a-InGaZnO4 obtained at a quenching rate of 3 K ps⁻¹, O atom (bonded to 4 In; to 4 In and 1 Zn without the defect; 2.67 Å from the defect) at an O vacancy (charge 0; the missing O was bonded to 2 In and 1 Ga; nearest metals Ga at 1.6 Å, In at 1.8 Å, In at 2.4 Å, Ga at 3.3 Å and Zn at 3.4 Å) | r²SCAN (remark: such values missed their lab check; a learned potential made the glass) | C_Q (e²qQ/h) of ¹⁷O: -2.83 MHz | EFG asymmetry parameter η: 0.82